Simulation summary

DFT (r2SCAN) gives a neutral Si-on-C antisite in 2H-SiC (space group P63mc) (under +1.5% of biaxial strain in the (0001) plane, 36-atom cell, C-rich) (remark: doubtful: it includes the strain energy of another functional's geometry) a formation energy of 4.47 eV.